First-principles data

- BeTe(110)–Mo3Si interface: r2SCAN meta-GGA areal energy density of the interface 1.90 J/m²
- AgInSe2(101) with a ThSe(100) overlayer: r2SCAN+rVV10 (remark: this method failed a lab check: work of separation) interface separation energy 1.14 J/m²
- Cu3Au(111) on a ZrO2(001) (tetragonal zirconia structure) substrate: r2SCAN+rVV10 interfacial separation 2.29 Å
- ZnGa2O4(100) with a ZnAl2Te4(100) overlayer: r2SCAN+rVV10 interface separation energy 1.44 J/m², shortest nearest-neighbour distance across the interface 1.81 Å, dipole potential step across the interface 0.371 eV
- Sr3As4(110) with a MgAg(100) overlayer: r2SCAN+rVV10 with HSE06 band edges (remark: this method failed a lab check: a barrier's change between two metals on one substrate) Schottky barrier to the conduction band 0.414 eV, Schottky barrier to the valence band 0.716 eV
- CdAs2(100) with a Ga2Te5(100) overlayer: r2SCAN+rVV10 interface separation energy 0.477 J/m², shortest nearest-neighbour distance across the interface 2.80 Å, dipole potential step across the interface 1.16 eV
- NiAl(110) on MgO(001) (rock salt structure): r2SCAN+rVV10 interfacial separation 2.58 Å
- RbCl(100) deposited on SrSi6N8(100): r2SCAN+rVV10 with HSE06 band edges ΔEv (RbCl relative to SrSi6N8) -2.16 eV, ΔEc (RbCl relative to SrSi6N8) -0.307 eV
- BL CrPSe4: r2SCAN+rVV10 (remark: this method failed a lab check: work of separation) separation work 0.271 J/m²
- Na2O(110) deposited on tetragonal BaTiO3(110), coincidence cell 4: r2SCAN+rVV10 with HSE06 band edges ΔEv (Na2O relative to BaTiO3) 1.09 eV, ΔEc (Na2O relative to BaTiO3) 1.40 eV
- Ta5B6(010) with a Li(100) overlayer, coincidence cell 4: r2SCAN+rVV10 shortest nearest-neighbour distance across the interface 2.14 Å
- CuInSe2(110) with a SrMg2As2(10-11) overlayer, coincidence cell 2: r2SCAN+rVV10 interface separation energy 0.542 J/m², shortest nearest-neighbour distance across the interface 2.45 Å, dipole potential step across the interface -1.27 eV
- GaP(001)–La interface: r2SCAN with HSE06 band edges (remark: this method failed a lab check: a barrier's change between two contacts on one III–V crystal; this method failed a lab check: a barrier's change between two nitrides or other such compounds on Si or Ge) Schottky barrier to the conduction band 0.766 eV, Schottky barrier to the valence band 1.47 eV
- junction between In0.25Al0.1875Ga0.5625As and Al0.3125Ga0.6875As0.75Sb0.25, strained to GaAs (001): HSE06 with spin–orbit coupling ΔEc (Al0.3125Ga0.6875As0.75Sb0.25 relative to In0.25Al0.1875Ga0.5625As) 0.341 eV, ΔEv (In0.25Al0.1875Ga0.5625As relative to Al0.3125Ga0.6875As0.75Sb0.25) -0.240 eV, computed band gap Eg of In0.25Al0.1875Ga0.5625As 1.26 eV, computed band gap Eg of Al0.3125Ga0.6875As0.75Sb0.25 1.37 eV
- PrBr3(10-11) deposited on trigonal Si3N4(10-10): r2SCAN+rVV10 with HSE06 band edges (remark: 4f levels left out) ΔEv (PrBr3 relative to Si3N4) -0.995 eV, ΔEc (PrBr3 relative to Si3N4) -2.83 eV
- rhombohedral BaTiO3(11-20) deposited on BP(110): r2SCAN+rVV10 with HSE06 band edges ΔEv (BaTiO3 relative to BP) -2.97 eV, ΔEc (BaTiO3 relative to BP) -1.26 eV
- InP(001)–Tm interface: r2SCAN with HSE06 band edges (remark: this method failed a lab check: a barrier's change between two contacts on one III–V crystal; this method failed a lab check: a barrier's change between two nitrides or other such compounds on Si or Ge; 4f levels left out) Schottky barrier to the conduction band -0.250 eV, Schottky barrier to the valence band 1.59 eV
- Bi2O2S(021) with an Al(110) overlayer: r2SCAN+rVV10 with HSE06 band edges (remark: this method failed a lab check: a barrier's change between two metals on one substrate) Schottky barrier to the conduction band -0.612 eV, Schottky barrier to the valence band 1.95 eV
- BaZnO2(0001) with a TaN(10-10) (P-62m) overlayer: r2SCAN+rVV10 shortest nearest-neighbour distance across the interface 2.04 Å, dipole potential step across the interface 1.43 eV
- cubic ZrO2(111) deposited on PtF4(100): r2SCAN+rVV10 with HSE06 band edges ΔEv (ZrO2 relative to PtF4) 0.264 eV, ΔEc (ZrO2 relative to PtF4) 1.96 eV
- BeO(11-20) with an YSe(100) overlayer: r2SCAN+rVV10 (remark: this method failed a lab check: work of separation) interface separation energy 0.357 J/m²
- TiTe2(0001) with a monoclinic MoO2(10-1) overlayer: r2SCAN+rVV10 interface separation energy 0.223 J/m², shortest nearest-neighbour distance across the interface 3.05 Å, work function of MoO2 minus that of TiTe2 -0.251 eV
- Fe(100) with a V(100) overlayer, coincidence cell 2: r2SCAN+rVV10 interface separation energy 6.15 J/m², shortest nearest-neighbour distance across the interface 2.46 Å
- Si(110)–NiSi interface: r2SCAN with HSE06 band edges (remark: this method failed a lab check: a barrier's change on adding atoms) Schottky barrier to the conduction band 0.502 eV, Schottky barrier to the valence band 0.617 eV; vs expt.: NiSi on Si: Schottky barrier for electrons 0.66 eV (n-type, doping below 1e17 cm-3), Schottky barrier for holes 0.4 eV (optical barrier height, p-type Si, photoresponse)